{"formula": "orthorhombic Ag2Cl5Na3", "sg": "Immm", "xc": "DFT-PBEsol", "remark": "doubtful", "directionally averaged hole effective mass (harmonic mean) [m₀]": 1.165}
{"formula": "tetragonal AlNiRuTi", "sg": "P4mm", "case": "(110) surface plane, 8.7 Å film", "xc": "DFT-PBE", "average DOS within approximately ±0.2 eV of the Fermi level [states/eV per atom]": 0.493}
{"formula": "hexagonal AlGeSr", "sg": "P-6m2", "case": "(11-20) surface plane, 6.4 Å film", "xc": "PBEsol+SOC", "remark": "doubtful", "average DOS within approximately ±0.2 eV of the Fermi level [states/eV per atom]": 0.390}
{"formula": "Si3C2Ge", "sg": "I-4m2", "xc": "MACE-MPA-0 (machine-learned potential)", "remark": "without LO-TO splitting", "ω_max(Γ) [1/cm]": 685}
{"formula": "RuS2", "sg": "Pnnm", "case": "(001) surface, 14.4 Å film", "xc": "DFT-r2SCAN", "IP [eV]": 5.01}
{"formula": "wurtzite AlSb", "case": "(11-20) surface plane, 13.1 Å film", "experiment": "bulk AlSb (zincblende, F-43m): smallest direct gap 2.4 eV", "xc": "RPBE", "calculated direct gap Eg,dir [eV]": 1.251}
{"formula": "zinc blende CSi", "experiment": "band gap 2.2 eV (3C, 298 K)", "xc": "DFT-HSE06", "calculated Eg [eV]": 2.25}
{"formula": "orthorhombic MoTaW2", "sg": "Ama2", "xc": "PET-OMat-S (machine-learned potential)", "K0 [GPa]": 246}
{"formula": "WSiC2", "sg": "P63mc", "case": "(11-20) surface, 6.2 Å film", "xc": "DFT-PBEsol", "γ_surf [J/m2]": 2.21}
{"formula": "rhombohedral NaO2Ti", "sg": "R3m", "case": "v_Na^{0} defect, 28-atom cell", "xc": "DFT-r2SCAN", "average DOS within approximately ±0.4 eV of the Fermi level [states/eV per atom]": 0.444}
{"formula": "rhombohedral Al10CoMo", "sg": "R-3", "case": "Ga_Co defect, 1 in 4", "xc": "DFT-PBE", "average DOS within approximately ±0.4 eV of the Fermi level [states/eV per atom]": 0.467}
{"formula": "Al3BN4", "sg": "P-43m", "xc": "DFT-PBE", "formation enthalpy [eV atom⁻¹]": -1.12}
{"formula": "tetragonal Al2AsO8P", "sg": "I-4", "xc": "r²SCAN0", "calculated Eg [eV]": 7.81}
{"formula": "GaAl3B2N6", "sg": "Cm", "xc": "DFT-PBE", "V/N [Å³ per atom]": 9.1}
{"formula": "AlScO3", "sg": "P3m1", "case": "sheet, 4 layers", "xc": "PBE+D3(BJ)", "cleavage energy Ecl [J/m2]": 1.78}
{"formula": "PdCo2Si6", "sg": "P-3m1", "case": "(10-10) surface, 13.1 Å film", "xc": "optB86b-vdW", "workfunction [eV]": 5.03}
{"formula": "AlInO3", "sg": "P63/mmc", "case": "(10-10) surface, 11.3 Å film", "xc": "DFT-r2SCAN", "electron affinity χ [eV]": 3.84}
{"formula": "monoclinic In3SSe2", "sg": "Cm", "case": "isolated sheet, 1 layer", "xc": "PBE+D3(BJ)", "cleavage energy Ecl [J/m2]": 0.31}
{"formula": "cubic Cu", "sg": "Fm-3m", "xc": "DFT (LDA)", "average DOS within approximately ±0.2 eV of the Fermi level [states/eV per atom]": 0.298, "Fermi-surface average of vF [10⁵ m/s]": 10.93}
{"formula": "monoclinic FLi2MnO2", "sg": "Cc", "case": "(010) surface plane, 8.7 Å film", "xc": "LDA+U", "electron affinity χ [eV]": 4.36}
{"formula": "rhombohedral Na2NbO6Ta", "sg": "R3", "xc": "DFT (LDA)", "calculated density [g cm⁻³]": 5.991, "a-axis lattice constant [Å]": 5.428, "c [Å]": 13.55, "Nb–neighbour distance averaged over the 6 closest atoms [Å]": 1.972, "Ta–neighbour distance averaged over the 6 closest atoms [Å]": 1.976}
{"formula": "monoclinic Mo3W2", "sg": "C2/m", "case": "(100) surface plane, 7.0 Å film", "xc": "DFT-PBE", "workfunction [eV]": 4.12}
{"formula": "trigonal O2Ti", "sg": "P3221", "experiment": "O2Ti (phase not stated): formation enthalpy -944.7 kJ/mol (298 K)", "xc": "DFT-PBEsol", "formation enthalpy [eV atom⁻¹]": -2.98}
{"formula": "rhombohedral AlN5Sc4", "sg": "R-3m", "case": "C_N defect (site 3 of 3), 1 in 20", "xc": "DFT-PBEsol", "a-axis lattice constant [Å]": 3.111, "c [Å]": 38.06, "average bond length at the dopant site (6 nearest neighbors) [Å]": 2.240, "lattice volume change on a per-atom basis [%]": 0.564}